First-principles data

1. clean (100)-oriented TiN surface, reaction Ru(EtCp)2 → C14H17Ru* + H* (by C-H scission, on the surface's metal atoms; Ru(EtCp)2 = bis(ethylcyclopentadienyl)ruthenium) at a full inhibitor layer of benzaldehyde (bound by benzaldehyde → benzaldehyde*; 2.2 per nm²), less one molecule per cell,, surface cell area 1.78 nm², p = 10 Pa: transition-state theory on optB88-vdW//r²SCAN+rVV10 (remark: not checked against measurements; a higher saddle may lie on the way; no saddle was found; the products lie above the transition state; with estimated vibrations) log10 of the fraction of impinging molecules that react at 250 °C 0.0